DFT results

Compound & Symmetry & Theory & Result \\
\hline
CdNi4Pu & F-43m & r2SCAN meta-GGA & E_f -0.22 eV atom⁻¹ \\
BeInAlTe4 & I-4 & r2SCAN meta-GGA & density 5.04 g cm⁻³; E_hull (compound itself excluded from the hull) 0 meV atom⁻¹; atomisation energy per atom 3.19 eV atom⁻¹ \\
(ClO2)OsF6 & Pmmn & r2SCAN+rVV10 & average volume per atom 14.2 Å³/atom \\
AlGa2Co3 & P4/mmm & r2SCAN meta-GGA & average volume per atom 11.6 Å³/atom \\